First-principles data

We ran transition-state theory on RPBE with r2SCAN+rVV10's prefactor on isolated Al_ad on pseudomorphic Al_2ML/Ru(0001) (remark: not checked against measurements; the adatom is metastable, as it's lower once it enters or rearranges the surface; the added element's arrangement is assumed; only a scale, as the barrier is under 3 kT) and found that its rate per path of hopping in the easiest direction (100 °C) is 3.2e+11 s⁻¹, its rate per path of hopping in the easiest direction (250 °C) is 6.4e+11 s⁻¹ and its rate per path of hopping in the easiest direction (400 °C) is 9.4e+11 s⁻¹.
When *SiClI₃ → *SiI₃ + *Cl on the Ni/Si-terminated NiSi(111) facet is calculated with RPBE//rev-vdW-DF2 (remark: the path may rise further; a lower path, on which other bonds change too, may exist; only an estimate, as no saddle converged; the reactant is unbound in this method, so this means little), the activation barrier from the adsorbed reactant is 0.62 eV.
When the reaction [C4H9O3P]H* + MoO2Cl2 → [C4H9O3P]MoO2Cl* + HCl at a full inhibitor layer of butylphosphonic acid (bound by BuPO3H2 + OH* → PC4H10O3* + H2O; 3.4 per nm²) on amorphous SiO2 with 4.1 OH per nm² (1.45 nm² cell, gas at 10 Pa) is calculated with transition-state theory on ωB97M-V//r2SCAN+rVV10 (remark: not checked against measurements; a chelated product may be lower; one patch of a glass that a learned potential made; the slab has a lower form; with estimated vibrations), the log10 of the net rate per site in s⁻¹, ignoring competing reactions (250 °C) is 3.8, the log10 of the net rate per site in s⁻¹, ignoring competing reactions (400 °C) is 3.0 and the log10 of the net rate per site in s⁻¹, ignoring competing reactions (550 °C) is 2.4.
We ran r2SCAN with HSE06 band edges on Ca_Zr in t-ZrO₂ (remark: the host's gap may be too narrow; the carriers probably lie mostly on the host's atoms) and found that its transition level above valence band (0/-2) is 1.30 eV and its transition level below conduction band (0/-2) is 4.41 eV.
We ran ωB97X-D3(BJ) on gaseous Co(CO)2(NO)(N2)⁻ (doublet, in loosely held pieces, anion of: dicarbonyl(dinitrogen)(nitrosyl)cobalt) and found that its zero-point energy is 0.787 eV.
When Rh(cyclo[CCHCHCHCH])(C2H4)2 adsorbed on Rh(211) is calculated with rev-vdW-DF2, the shortest bond from adsorbate Rh to surface Rh is 2.65 Å, the shortest bond from adsorbate C to surface Rh is 2.08 Å, the shortest bond from adsorbate H to surface Rh is 1.94 Å, the longest Rh-C bond length within the adsorbate is 2.21 Å, the C-H bond length within the adsorbate is 1.15 Å and the longest C-C bond length within the adsorbate is 1.49 Å.
When SiCl₄ adsorbed on a β-Si₃N₄(0001) surface terminated with 6.0 NH₂ nm⁻² and 6.0 NH nm⁻² (coverage 0.67 per nm², intact) is calculated with r2SCAN+rVV10, the deformation energy of the surface is 1.01 eV, the deformation energy of the adsorbate is 2.70 eV, the interaction energy of the deformed adsorbate and surface is -4.14 eV, the nonlocal dispersion term of the adsorption energy is -0.44 eV, the zero-point energy change on adsorption is 0.02 eV and the highest harmonic wavenumber of the adsorbate is 565 cm-1.
We ran r2SCAN+rVV10 on the reaction [C6H5S]* + Ru(tmm)(CO)3 → [C6H5S]Ru(tmm)(CO)2* + CO (Ru(tmm)(CO)3 = tricarbonyl(trimethylenemethane)ruthenium) at a full inhibitor layer of benzenethiol (bound by PhSH → C6H5S* + ½ H2; 5.4 per nm²), less one molecule per cell, on clean copper (111) surface (1.48 nm² cell) (remark: not checked against measurements; a lower path may exist; from a constrained structure, not a true saddle) and found that its transition-state energy (relative to the separated reactants) is 4.14 eV and its activation barrier (from the adsorbed state) is 4.58 eV.
When wurtzite AlN doped with 4.17% Y on the cation sites (stress-free, one quasi-random Al46Y2N48 cell, single domain) is calculated with LDA (remark: the same calculation in r2SCAN+rVV10 missed its lab check), the piezoelectric constant d33 is 7.1 pm/V, the piezoelectric constant d31 is -3.0 pm/V, the piezoelectric constant d15 is -3.6 pm/V and the piezoelectric constant d33,f of a clamped film (along c) is 5.08 pm/V.
We ran binary-encounter-Bethe (BEB) theory on Hartree-Fock orbitals with an ωB97M-V threshold on gaseous HfHF2 (name: difluorohydridohafnium) (remark: not checked against measurements; Hartree-Fock's electronic state may differ from DFT's) and found that its electron-impact ionization rate coefficient (Maxwellian electrons, kT = 2 eV) is 2.8e-16 m³/s, its electron-impact ionization rate coefficient (Maxwellian electrons, kT = 3 eV) is 1.7e-15 m³/s, its electron-impact ionization rate coefficient (Maxwellian electrons, kT = 5 eV) is 9e-15 m³/s and its electron-impact ionization rate coefficient (Maxwellian electrons, kT = 10 eV) is 4.3e-14 m³/s.
We ran a collision-limit estimate on CCSD(T)//PBE0-D3(BJ) with Lindemann falloff on the gas-phase reaction CH3N(CH3)CHO → CH3N(CH2)CHO + H (remark: not checked against measurements) and found that its log10 of an upper bound on the rate constant in s⁻¹ (300 °C, in 100 Pa of N2) is -18.8.
We ran DD-PBE0 on HSE06 geometries on Mg_Hf in monoclinic HfO₂ in P2₁/c, #14 (charge -1, spin 1/2, about C1 symmetry) (remark: this charge is never the stable one) and found that its net spin on all the Hf atoms is -0.03 electrons, its net spin on all the Mg atoms is 0.00 electrons and its net spin on all the O atoms is 1.03 electrons.